Simulation summary

Zn at the Σ13 (31-40)[0001] symmetric tilt grain boundary in hcp Ru, substituting for Ru 2.5 Å from the boundary plane, one solute atom per 0.83 nm² | r²SCAN (remark: this method missed its lab check) | energy change on moving the solute from a substitutional site in bulk Ru to the segregation site -0.34 eV